DFT results

Calculations on the (010) 180° domain wall in orthorhombic Pca21 Hf0.5Zr0.5O2 (with the tetragonal pattern reversed and the polar layers in register, which is locally Pbca, cations ordered in planes that alternate along c, at -2% biaxial strain across the polar axis) with DFT (r2SCAN) (remark: not checked against measurements) yield a γDW of -60.6 mJ/m², a domain-wall migration barrier for a one-step shift of the whole wall, with O staying in its cation tetrahedron of 447.3 mJ/m² and a difference in polarization between the two sides of the wall, O staying in its cation tetrahedron of 117.6 μC/cm2.

With LDA on r2SCAN+rVV10 geometries, we obtain for the (010) 180° domain wall in orthorhombic Pca21 HfO2 (with the tetragonal pattern reversed and the polar layers shifted by half a cell, at -3% biaxial strain across the polar axis) (remark: not checked against measurements; the cell's two walls differ) a γDW of 310.8 mJ/m² and a domain-wall migration barrier for a one-step shift of the whole wall, with O staying in its cation tetrahedron of 338.5 mJ/m².